First-principles data

r2SCAN molecular dynamics predicts that the recoil ejection of OH from the surface of aminated monoclinic HfO2(001), with 3.8 bridging NH2 and 3.8 bridging OH per nm² (recoil group: whole OH, direction: outward normal, O-Hf bonds to surface: 2, depth of group's O below highest atom: 1.69 Å, cell: 1.06 nm², temperature: 0 K) (remark: not checked against measurements) has a residual outward E_trans of escaped OH (est., E_recoil = 8.422 eV) of 0.30 eV and a residual outward E_trans of escaped OH (est., E_recoil = 9.66 eV) of 1.82 eV.